First-principles data

Formula	Case	Theory	Remark	Result
perovskite-type LaScO3	(001) film at -2% biaxial strain, space group P21/m, pseudocubic axes a ≤ b, single domain at 0 K and fixed strain	DFT (LDA)	not checked against measurements	large-signal out-of-plane permittivity over ±1 MV/cm 32.3; P_ind normal to the film (E = 1 MV/cm) 2.77 μC cm⁻²; stored energy density U (E = 1 MV/cm, out of plane) 1.38 J/cm³
Zr-doped rutile TiO2 (1 Zr replacing Ti in 8 formula units)	(101) film clamped to the lattice of IrO2, space group P-1, the ideal rutile cell's axes, single domain at 0 K and fixed strain	DFT-PBEsol	the same calculation in r2SCAN+rVV10 missed its lab check; for one orientation of the dopants; undoped rutile TiO2 comes out much too soft	large-signal out-of-plane permittivity over ±1 MV/cm 312; P_ind normal to the film (E = 1 MV/cm) 27.57 μC cm⁻²; stored energy density U (E = 1 MV/cm, out of plane) 9.61 J/cm³
perovskite NaTaO3	(001) film at +3% biaxial strain, space group Cc, pseudocubic axes a ≤ b, single domain at 0 K and fixed strain	r²SCAN+rVV10 with PBEsol's Born charges and ε∞	this method missed its lab check; the field probably drives it into or near another form; the cell is polar, so this may be a frozen ferroelectric's response; the soft mode is very sensitive to the pseudopotentials	large-signal out-of-plane permittivity over ±1 MV/cm 66.1; induced polarization along the film normal at E = 1 MV/cm (stiffer bias polarity) 4.47 μC cm⁻²; out-of-plane energy storage density at 1 MV/cm (stiffer polarity) 2.06 J/cm³
perovskite-type BaTiO3	(111) film at 0% biaxial strain, space group Cm, pseudocubic axes a ≤ b ≤ c, single domain at 0 K and fixed strain	DFT-PBEsol	the same calculation in r2SCAN+rVV10 missed its lab check; functionals give different space groups; the cell is polar, so this may be a frozen ferroelectric's response	large-signal out-of-plane permittivity over ±1 MV/cm 73.4; induced polarization along the film normal at E = 1 MV/cm (stiffer bias polarity) 5.71 μC cm⁻²; out-of-plane energy storage density at 1 MV/cm (stiffer polarity) 2.85 J/cm³